Simulation summary

Crystal, Symmetry, Case, Functional, Strain energy per atom [meV per atom], σ_uniaxial (tensile > 0) [GPa]
Cd₃Zn₂Se₃Te₂, "Cm, No. 8", under uniaxial strain of -2.25% in the [100] direction, DFT-r2SCAN, 2.893, -1.348